With r2SCAN, we obtain for Pd3Ni3Cu2AuIn3 (P-1) a mean bond length at the Cu site for 12-fold coordination of 2.737 Å.